Within transition-state theory on rev-vdW-DF2//r2SCAN+rVV10, the reaction OH* + aniline → NHPh* + H2O (surface group's replacement) on bixbyite Y₂O₃(111) with a bridging hydroxyl coverage of 3.1 OH/nm² (1.94 nm² cell) (remark: not checked against measurements; a higher saddle may lie on the way; the product isn't quite the equation's; the products lie above the transition state) is found to have a log10 of the rate constant of crossing the barrier in s⁻¹ (from the adsorbed state, 100 °C) of 2.2, a log10 of the rate constant of crossing the barrier in s⁻¹ (from the adsorbed state, 200 °C) of 4.6, a log10 of the rate constant of crossing the barrier in s⁻¹ (from the adsorbed state, 300 °C) of 6.1 and a log10 of the rate constant of crossing the barrier in s⁻¹ (from the adsorbed state, 400 °C) of 7.2.
The reaction H* + H* → H2(g) (recombinative desorption) at the two atoms of one dimer (Si-H and Si-H) on H-terminated Si₀.₅Ge₀.₅(001)-(2×1), pseudomorphically strained to Si (−2.0%) (2.36 nm² cell) was studied in transition-state theory on ωB97M-V//r2SCAN+rVV10 with a CCSD(T) cluster correction (remark: r2SCAN+rVV10 missed its lab check on barriers; one random arrangement of the alloy), where its log10 of the rate constant of crossing the barrier in s⁻¹ (400 °C) equals -8.0, its log10 of the rate constant of crossing the barrier in s⁻¹ (600 °C) equals -3.0, its log10 of the rate constant of crossing the barrier in s⁻¹ (800 °C) equals 0.1 and its log10 of the rate constant of crossing the barrier in s⁻¹ (1000 °C) equals 2.2.
The reaction O-H* + O-Hf(OMe)3* → (O)2Hf(OMe)2* + MeOH (later ligand exchange; following O-H* + Hf(OMe)4 → O-Hf(OMe)3* + MeOH; the grafted Hf is bonded to two O of the surface) on hydroxylated monoclinic HfO2(-111), with 2.3 terminal OH and 2.3 bridging OH per nm² (1.31 nm² cell) was studied in transition-state theory on HSE06-D3(BJ)//r2SCAN+rVV10 (remark: r2SCAN+rVV10 missed its lab check on barriers; the products lie above the transition state), where its log10 of the rate constant of crossing the barrier in s⁻¹ (100 °C) equals -12.9, its log10 of the rate constant of crossing the barrier in s⁻¹ (200 °C) equals -7.7, its log10 of the rate constant of crossing the barrier in s⁻¹ (300 °C) equals -4.2 and its log10 of the rate constant of crossing the barrier in s⁻¹ (400 °C) equals -1.8.
Within transition-state theory on r2SCAN+rVV10, the reaction GeH2* → GeH* + H* (decomposition of an adsorbed fragment; the group's H moves to a surface Si atom that is two bonds from its site) bridging the two atoms of one dimer (Si and Si) on Si(001)-(2×1), bare except at the reaction site (2.36 nm² cell) (remark: this method missed its lab check on barriers; the path was followed in a higher electronic state) is found to have a log10 of the rate constant of crossing the barrier in s⁻¹ (400 °C) of 7.5, a log10 of the rate constant of crossing the barrier in s⁻¹ (600 °C) of 8.8, a log10 of the rate constant of crossing the barrier in s⁻¹ (800 °C) of 9.6 and a log10 of the rate constant of crossing the barrier in s⁻¹ (1000 °C) of 10.1.
The ligand transfer F* + AlCl(CH3)2 → CH3* + AlFCl(CH3), which hands CH3 to a top Sc atom (originally bonded to 5 F) on ScF3(100) at its fivefold site (1.62 nm² cell) was studied in transition-state theory on r2SCAN+rVV10 (remark: this method missed its lab check on barriers; a higher saddle may lie on the way; a lower path may exist; the barrier may be largely the molecule's release from another site; the products lie above the transition state), where its log10 of the rate constant of crossing the barrier in s⁻¹ (from the adsorbed state, 150 °C) equals 2.7, its log10 of the rate constant of crossing the barrier in s⁻¹ (from the adsorbed state, 250 °C) equals 4.3 and its log10 of the rate constant of crossing the barrier in s⁻¹ (from the adsorbed state, 350 °C) equals 5.4.
Within transition-state theory on HSE06-D3(BJ)//r2SCAN+rVV10, the ligand transfer F* + HBr → Br* + HF, which hands Br to a top Ca atom (originally bonded to 7 F) on CaF2(111) (1.52 nm² cell) (remark: r2SCAN+rVV10 missed its lab check on barriers; a barrierless path may exist; a higher saddle may lie on the way; the products lie above the transition state; the saddle covers only a later part of the step) is found to have a log10 of the rate constant of crossing the barrier in s⁻¹ (from the start of the path, 150 °C) of 11.3, a log10 of the rate constant of crossing the barrier in s⁻¹ (from the start of the path, 250 °C) of 11.5 and a log10 of the rate constant of crossing the barrier in s⁻¹ (from the start of the path, 350 °C) of 11.7.
The etch step (*O)3Si(OH) + HF(g) + HF(g) → (*O)3SiF + HF(g) + H2O(g) (HF replacing OH, with a second HF as the proton's relay) on OH-terminated α-cristobalite SiO₂(101) (4.9 single silanols/nm²) (1.63 nm² cell) was studied in transition-state theory on ωB97M-V//r2SCAN+rVV10 with a CCSD(T) cluster correction (remark: r2SCAN+rVV10 missed its lab check on barriers; the products lie above the transition state), where its log10 of the rate constant of crossing the barrier in s⁻¹ (from the adsorbed state, 25 °C) equals -4.0, its log10 of the rate constant of crossing the barrier in s⁻¹ (from the adsorbed state, 250 °C) equals 2.6 and its log10 of the rate constant of crossing the barrier in s⁻¹ (from the adsorbed state, 600 °C) equals 6.1.
Within transition-state theory on r2SCAN+rVV10, the reaction OMe* + H* → MeOH (ligand's removal by adsorbed hydrogen; following MeOH → OMe* + H*) on clean Mo(110) (1.12 nm² cell) (remark: not checked against measurements; the products lie above the transition state) is found to have a log10 of the rate constant of crossing the barrier in s⁻¹ (100 °C) of -12.4, a log10 of the rate constant of crossing the barrier in s⁻¹ (200 °C) of -6.9, a log10 of the rate constant of crossing the barrier in s⁻¹ (300 °C) of -3.3 and a log10 of the rate constant of crossing the barrier in s⁻¹ (400 °C) of -0.8.
Within transition-state theory on RPBE//r2SCAN+rVV10, the etch step *AlF2 + *F → AlF3(g) (the Al is an adatom, and takes F from the terrace) on (110) RuAl with 1.0 F nm⁻² on its terrace (1.00 nm² cell) (remark: not checked against measurements; its electronic state is in doubt; r2SCAN+rVV10's magnetism here may be an artefact; the products lie above the transition state) is found to have a log10 of the rate constant of crossing the barrier in s⁻¹ (25 °C) of 10.0, a log10 of the rate constant of crossing the barrier in s⁻¹ (250 °C) of 11.2 and a log10 of the rate constant of crossing the barrier in s⁻¹ (600 °C) of 11.9.
The reaction H* + H* → H2(g) (recombinative desorption) at the two atoms of one dimer (Si-H and Si-H) on otherwise clean Si(001)-2×1 with one As atom substituted at the nearest equivalent top-layer site that is not bonded to the site (2.36 nm² cell) was studied in transition-state theory on HSE06-D3(BJ)//r2SCAN+rVV10 (remark: r2SCAN+rVV10 missed its lab check on barriers), where its log10 of the rate constant of crossing the barrier in s⁻¹ (400 °C) equals -5.0, its log10 of the rate constant of crossing the barrier in s⁻¹ (600 °C) equals -0.8, its log10 of the rate constant of crossing the barrier in s⁻¹ (800 °C) equals 1.9 and its log10 of the rate constant of crossing the barrier in s⁻¹ (1000 °C) equals 3.7.
The reaction O-H* + Si(OEt)4 → O-Si(OEt)3* + EtOH (first ligand exchange) on a-InGaZnO₄ with 6.9 OH/nm² (1.16 nm² cell) was studied in transition-state theory on rev-vdW-DF2//r2SCAN+rVV10 (remark: r2SCAN+rVV10 missed its lab check on barriers; a more strongly bound state lies off this path; one patch of a glass that a learned potential made), where its log10 of the rate constant of crossing the barrier in s⁻¹ (from the adsorbed state, 100 °C) equals 3.8, its log10 of the rate constant of crossing the barrier in s⁻¹ (from the adsorbed state, 200 °C) equals 5.5, its log10 of the rate constant of crossing the barrier in s⁻¹ (from the adsorbed state, 300 °C) equals 6.6 and its log10 of the rate constant of crossing the barrier in s⁻¹ (from the adsorbed state, 400 °C) equals 7.4.
Within transition-state theory on r2SCAN+rVV10, the reaction H* + H* → H2(g) (recombinative desorption) at the two atoms of one dimer (Si-H and Si-H) on H-covered Si(001)-2×1, with one Sb atom in the nearest like top site that isn't bonded to the site (no H on Sb, 2.36 nm² cell) (remark: this method missed its lab check on barriers) is found to have a log10 of the rate constant of crossing the barrier in s⁻¹ (400 °C) of -6.2, a log10 of the rate constant of crossing the barrier in s⁻¹ (600 °C) of -1.7, a log10 of the rate constant of crossing the barrier in s⁻¹ (800 °C) of 1.2 and a log10 of the rate constant of crossing the barrier in s⁻¹ (1000 °C) of 3.1.